Simulation summary

With LAK on r²SCAN geometries, we obtain for an O atom (bonded to 2 In and 3 Zn; to 2 In and 2 Zn without the defect; 2.77 Å from the defect) at an O vacancy (charge 0; the missing O was bonded to 1 In, 1 Ga and 2 Zn; nearest metals Zn at 1.4 Å, Zn at 1.7 Å, In at 2.3 Å, Ga at 2.7 Å and Ga at 3.1 Å) in non-crystalline InGaZnO<sub>4</sub> formed by cooling at 3 kelvin per picosecond (remark: such values missed their lab check; a learned potential made the glass; includes a lasting rearrangement of the glass) a ¹⁷O quadrupole coupling constant (C_Q) of -1.45 MHz.